* TiRhP (space group P-62m): DFT-LDA density of states within about 0.2 eV of the Fermi level 0.566 states/eV per atom
* tetragonal TiCu2Pt (space group P4mm): r2SCAN meta-GGA density of states within about 0.2 eV of the Fermi level 0.745 states/eV per atom, mean Fermi velocity 3.263 10⁵ m/s, Drude plasma energy (mean over directions) 4.513 eV, Drude plasma energy (in the basal plane) 4.538 eV, Drude plasma energy (along c) 4.464 eV, resistivity times mean free path, ρλ (mean over directions) 9.690 10⁻¹⁶ Ω m²
* PtPd3 (space group Cmmm): HISS density of states within about 0.2 eV of the Fermi level 1.162 states/eV per atom, mean Fermi velocity 3.628 10⁵ m/s
* orthorhombic Ta2FeCoPd4 (space group Cmmm): DFT (PBEsol) density of states within about 0.2 eV of the Fermi level 0.765 states/eV per atom, spin polarisation near the Fermi level -55.48 %, shear modulus (Hill average) 103.2 GPa, Young's modulus (Hill average) 269.5 GPa, largest spin moment on one atom 2.228 μB, Poisson's ratio (Hill average) 0.306
* Sc3Cu2Al (space group P4/mmm): DFT (PBEsol) density of states within about 0.2 eV of the Fermi level 0.656 states/eV per atom, shear modulus (Hill average) 46.18 GPa, Young's modulus (Hill average) 118.6 GPa, elastic constant C11 130.0 GPa, elastic constant C12 67.76 GPa, elastic constant C13 75.92 GPa
* tetragonal V3S2 (space group I4/mmm): DFT-LDA density of states within about 0.2 eV of the Fermi level 0.699 states/eV per atom
* tetragonal manganese aluminum (space group P4/mmm): rVV10 density of states within about 0.2 eV of the Fermi level 0.988 states/eV per atom, mean Fermi velocity 2.725 10⁵ m/s, spin polarisation near the Fermi level -81.13 %, largest spin moment on one atom 1.815 μB; vs experimental value: MnAl (τ, P4/mmm): ordered moment 1.94 μB (for Mn)
* orthorhombic Hf2CoN (space group Cmcm), -0.8% uniaxial strain along [010]: HSEsol density of states within about 0.2 eV of the Fermi level 0.341 states/eV per atom, energy relative to the unstrained cell 0.756 meV/atom, uniaxial stress, positive in tension -2.282 GPa
* tetragonal NiSn4 (space group I4/mmm), +2.4% biaxial strain in the (001) plane: DFT (PBEsol) density of states within about 0.2 eV of the Fermi level 0.523 states/eV per atom, energy relative to the unstrained cell 11.80 meV/atom, mean in-plane stress, positive in tension 3.287 GPa
* tetragonal W3Si4 (space group I4/mmm): DFT-LDA density of states within about 0.2 eV of the Fermi level 0.171 states/eV per atom
* tetragonal cobalt monophosphide (space group I4_1md): TASK density of states within about 0.2 eV of the Fermi level 0.748 states/eV per atom, mean Fermi velocity 3.048 10⁵ m/s
* AgScGa (space group P63/mmc): HSE06 hybrid DFT density of states within about 0.2 eV of the Fermi level 0.483 states/eV per atom
* hexagonal TiBiS2 (space group P-6m2): r2SCAN meta-GGA density of states within about 0.2 eV of the Fermi level 0.279 states/eV per atom, mean Fermi velocity 7.151 10⁵ m/s, spin polarisation near the Fermi level 3.81 %, largest spin moment on one atom 0.696 μB
* tetragonal VPd2Au (space group P4/mmm): r2SCAN meta-GGA density of states within about 0.2 eV of the Fermi level 0.833 states/eV per atom, mean Fermi velocity 4.317 10⁵ m/s
* PdNiB2 (space group Pmn21): HSE06 hybrid DFT density of states within about 0.2 eV of the Fermi level 0.267 states/eV per atom
* CaAuZn2Ge (space group I4mm): OFR2 density of states within about 0.2 eV of the Fermi level 0.320 states/eV per atom
* CaCo2Si2 (space group I4/mmm), +2.4% biaxial strain in the (001) plane, other dimensions held: r2SCAN meta-GGA density of states within about 0.2 eV of the Fermi level 0.426 states/eV per atom, energy relative to the unstrained cell 16.77 meV/atom, mean in-plane stress, positive in tension 7.160 GPa
* tetragonal Hf3RuCd2 (space group P4/mmm): HSE06 hybrid DFT density of states within about 0.2 eV of the Fermi level 0.421 states/eV per atom
* hexagonal Zr2GeN (space group P6_3/mmc): WC density of states within about 0.2 eV of the Fermi level 0.430 states/eV per atom
* trigonal Hf3C2N (space group P-3m1): rVV10 density of states within about 0.2 eV of the Fermi level 0.163 states/eV per atom
* trigonal V2O (space group P-3m1): HISS density of states within about 0.2 eV of the Fermi level 0.416 states/eV per atom, mean Fermi velocity 3.576 10⁵ m/s
* tetragonal Ba2Mg (space group I4/mmm), on the lattice of Ba2Al: DFT (PBEsol) density of states within about 0.2 eV of the Fermi level 1.367 states/eV per atom, mean Fermi velocity 3.126 10⁵ m/s, Drude plasma energy (mean over directions) 3.394 eV, Drude plasma energy (in the basal plane) 3.743 eV, resistivity times mean free path, ρλ (mean over directions) 15.70 10⁻¹⁶ Ω m², resistivity times mean free path, ρλ (in the basal plane) 13.19 10⁻¹⁶ Ω m²
* tetragonal La3AuGa2 (space group P4/mmm), -1.5% biaxial strain in the (001) plane: HSE06 hybrid DFT density of states within about 0.2 eV of the Fermi level 0.689 states/eV per atom, energy relative to the unstrained cell 1.379 meV/atom, mean in-plane stress, positive in tension -0.382 GPa
* tetragonal Au2ZnGeTe4 (space group I-42m): r2SCAN meta-GGA density of states within about 0.2 eV of the Fermi level 0.142 states/eV per atom
* NbIrCo (space group P63/mmc): r2SCAN meta-GGA density of states within about 0.2 eV of the Fermi level 0.741 states/eV per atom
* LiRuSb2O6 (space group R3), on the lattice of LiRuBi2O6: HSE06 hybrid DFT (remark: doubtful: a missing or small moment may come from starting with too little spin, or none) density of states within about 0.2 eV of the Fermi level 0.301 states/eV per atom
* LuRuIrGa2 (space group I-4m2), on the lattice of LaRuIrGa2: HSE06 hybrid DFT density of states within about 0.2 eV of the Fermi level 0.171 states/eV per atom
* Ti2NbMoSi4 (space group Pmm2): DFT-LDA density of states within about 0.2 eV of the Fermi level 0.573 states/eV per atom
* Ni2B (space group I4/mcm), -1% biaxial strain in the (001) plane: LAK density of states within about 0.2 eV of the Fermi level 0.558 states/eV per atom
* cubic MgScZn2 (space group Fm-3m): r2SCAN-L density of states within about 0.2 eV of the Fermi level 0.357 states/eV per atom, mean Fermi velocity 7.141 10⁵ m/s
* hexagonal YNi2Al3 (space group P6/mmm): DFT (PBEsol) density of states within about 0.2 eV of the Fermi level 0.518 states/eV per atom
* monoclinic Be2Pb2P3Sb (space group C2), on the lattice of Be2Sn2P3Sb: PBEsol+D3(BJ) density of states within about 0.2 eV of the Fermi level 0.073 states/eV per atom